Calculations on In3TiSe3S2 (space group P-3) with r2SCAN+rVV10 yield a crystallographic density D_x of 4.80 g/cm^3, a decomposition energy (negative if stable) of 20 meV atom⁻¹ and a cohesive energy E_c of 3.94 eV per atom.
Calculations on La9C48O8 (space group P-3m1) with r2SCAN+rVV10 yield a shear modulus μ of 88 GPa and an elastic modulus (E) of 221 GPa.
With r²SCAN, we obtain for BAs3N (space group P312) a net magnetization of 0.0 μ_B/atom.
Calculations on TiRu4Ta3O16 (space group Pmm2) with r²SCAN (remark: the magnetic order is undecided) yield a largest atomic magnetic moment of 0.94 Bohr magnetons, a saturation magnetic polarisation J_s of 0.13 T, a modulus of the electron spin polarization P(E_F) of 62 % and a ferromagnetic stabilization energy relative to the lowest competing magnetic order of -16 meV per magnetic atom.
With r²SCAN, we obtain for Y6Ni16Ge7 (space group Fm-3m) a B_0 of 141 GPa.
Calculations on AcRh2Ge2 (space group I4/mmm) (spin polarisation off) with r²SCAN yield an enthalpy of formation of -0.9 eV per atom.
Calculations on the CaY2O4(001) surface (space group Pnma) with r²SCAN yield a r2SCAN energy change on adsorption of H2 without dissociation of -0.13 eV.
With r2SCAN+DMFT at 600 K with a fixed double counting, paramagnetic, we obtain for C14 MgCo2 (double counting: fixed, kelvin: 600) a PM-state E_gap (DMFT) of 0.0 eV.
With r²SCAN, we obtain for Mg18Mo18N35 (space group P3m1) (no spin) a calculated electronic band gap of 0.0 eV.
With r²SCAN, we obtain for Co2AlB2 (space group Cmmm) (elements: metals) a lowest E_f (antisite pair) of 1.94 eV.
With HSE06, we obtain for Co2Ni5Ga4Sb4 (space group R3m) a calculated electronic band gap of 0.0 eV.
Calculations on RaSrSi2N4 (space group P21/c) with G0W0@r2SCAN yield a calculated G₀W₀ quasiparticle band gap of 4.20 eV.